Computed values

When a (01-12)-oriented surface of TiVO3 (R-3, no. 148) is calculated with r²SCAN+U, the surface energy σ is 1.38 J/m².

When a (203)-oriented surface of Ta5Nb4Ni28 (C2/m, no. 12) (no spin) is calculated with DFT-r2SCAN, the surface energy σ is 2.87 J/m².

When the (001) surface of Na4CaBi2 (P21/m) is calculated with r²SCAN+rVV10, the surface energy σ is 0.30 J/m².

We ran DFT-r2SCAN on a (101)-oriented surface of mercurous tungstate (P21/c, no. 14) and found that its surface energy σ is 0.30 J/m².

When a (112)-oriented surface of CdIn (P4/mmm, no. 123) is calculated with r²SCAN+rVV10, the surface energy σ is 0.61 J/m².

When a (10-1)-oriented surface of InAs2Se6 (C2/c, no. 15) is calculated with r²SCAN+rVV10, the surface energy σ is 0.18 J/m².

When a (100)-oriented surface of beryllium molybdate (F-43m, no. 216) is calculated with DFT-r2SCAN, the surface energy σ is 0.34 J/m².

We ran DFT-r2SCAN on a (11-20)-oriented surface of YAgGeTe3 (R3m, no. 160) and found that its surface energy σ is 0.42 J/m².

We ran DFT-r2SCAN on a (101)-oriented surface of Li2EuHfF8 (I-4, no. 82) (remark: may be polar) and found that its surface energy σ is 0.55 J/m².

We ran DFT-r2SCAN on a (01-18)-oriented surface of PtAu4 (R-3m, no. 166) and found that its surface energy σ is 1.02 J/m².

We ran DFT-r2SCAN on a (100)-oriented surface of calcium orthostannate (Pbca, no. 61) and found that its surface energy σ is 1.20 J/m².

When a (0001)-oriented surface of LiBeSb (R3m, no. 160) is calculated with r²SCAN+rVV10, the surface energy σ is 0.70 J/m².

When a (0001)-oriented surface of Sc2HfB4O (R-3m, no. 166) is calculated with DFT-r2SCAN, the surface energy σ is 2.14 J/m².

We ran DFT-r2SCAN on a (10-12)-oriented surface of AlGe2Si2As (P3m1, no. 156) (remark: may be polar) and found that its surface energy σ is 1.26 J/m².

When a (10-10)-oriented surface of barium hexafluorohafnate (R-3, no. 148) is calculated with DFT-r2SCAN, the surface energy σ is 0.35 J/m².

When the (112) surface of Fe5CoB2 (Pmmm) is calculated with DFT-r2SCAN, the surface energy σ is 2.63 J/m².

We ran r²SCAN+rVV10 on a (11-21)-oriented surface of tin monoxide (P31c, no. 159) and found that its surface energy σ is 0.54 J/m².

We ran DFT-r2SCAN on the (0001) surface of Sc4Ru5In (R-3m) and found that its surface energy σ is 2.02 J/m².

We ran DFT-r2SCAN on a (0001)-oriented surface of silver chloride (P63/mmc, no. 194) and found that its surface energy σ is 0.16 J/m².

We ran r²SCAN+rVV10 on a (3-1-27)-oriented surface of Na6LiSc14As7S14 (R3, no. 146) and found that its surface energy σ is 0.70 J/m².

We ran DFT-r2SCAN on a (210)-oriented surface of SrCa3O4 (Pm-3m, no. 221) and found that its surface energy σ is 1.10 J/m².

We ran DFT-r2SCAN on a (0001)-oriented surface of TaMo4N3 (P-6m2, no. 187) and found that its surface energy σ is 2.54 J/m².

When a (12-1)-oriented surface of magnesium dimolybdate (P21, no. 4) is calculated with DFT-r2SCAN, the surface energy σ is 0.32 J/m².

When a (2-21)-oriented surface of Mg4Zr13O30 (P1, no. 1) is calculated with DFT-r2SCAN, the surface energy σ is 1.13 J/m².